DFT results

At the LAK level, Mg2Na2PAs [No. 99] (remark: doubtful: the cell isn't fully relaxed) shows a formation energy from the elements of -0.72 eV atom⁻¹. At the HSE06 hybrid DFT level, Ni2RuMo [No. 25] (remark: doubtful: it includes the strain energy of another functional's geometry) shows a formation energy from the elements of 0.13 eV atom⁻¹. According to SevenNet-0 (machine-learned potential), LuCaNaF6 [No. 143] has a single-crystal elastic constant C44 of 45.09 GPa, a VRH Poisson's ratio of 0.277, a longitudinal wave velocity of the polycrystalline aggregate of 5.153 km s⁻¹, a speed of sound (shear waves, polycrystal) of 2.861 km s⁻¹ and a Debye temperature from elastic wave velocities of 411.9 K. According to DFT-LDA, Pd2Ta3 [No. 139] has an average DOS within approximately ±0.4 eV of the Fermi level of 0.739 states/eV per atom. At the SevenNet-l3i5 (machine-learned potential) level, CuAgZr [No. 107] shows a frequency of the lowest Γ-point optical mode (negative values denote imaginary frequencies) of 138.4 cm^-1. At the DFT (PBEsol) level, IrLa2Ba [No. 160] shows a mean atomic volume of 38.1 Å³ per atom. According to HSE06 hybrid DFT, Pt6TiMg [No. 123] has an incompressibility of 233 GPa. At the DFT-LDA level, RhTiZr2 [No. 123] (remark: doubtful: it includes the strain energy of another functional's geometry) shows a formation energy from the elements of -0.39 eV atom⁻¹.